compound	symmetry	system	theory	(101̄0) out-of-plane strain [%]
CdZn4SeTe4	R3m	-1.2% biaxial strain in the (10-10) plane	HSE06	0.990